First-principles data

shorted metal-ferroelectric-metal structure of Pca2_1 HfO2(001) with Mo(110) as top and bottom electrodes, 8 cation planes thick, bcc Mo strained to fit the film, abrupt single-domain model, polarization counted from cubic fluorite, with 1/2 H added for each outermost cation at its top interface, polarized away from the top interface | r2SCAN+rVV10 (remark: not checked against measurements; includes any change in the interface's reconstruction) | energy change from the stoichiometric interface (relative to H2 at 0 K, uncorrected) -0.48 eV per H added